Ba2Pt3CuSn4 [P-4m2] | PBEsol | volume: 23.5 Å³/atom